Calculated properties

We ran HSE06 on Mg3 Se4 Zn1 in P-43m and found that its computed Eg is 3.20 eV.

We ran r2SCAN on Ag2 As2 Ca1 Sr1 in P-3m1 and found that its lattice parameter a is 4.499 Å, its unit-cell parameter c is 8.080 Å, its calculated density is 5.783 g cm⁻³, its mean nearest-neighbour (NN) spacing is 2.821 Å and its average nearest-neighbor distance around As (CN = 3) is 2.599 Å.

We ran r2SCAN on Ge1 Nd1 Pt2 Si1 in I4mm (1/1 superlattice) and found that its net spin moment is 0.71 Bohr magnetons per atom.

We ran r2SCAN on Mo1 Nb1 W6 in Pmmm (1/1 superlattice) and found that its computed Eg is 0.00 eV.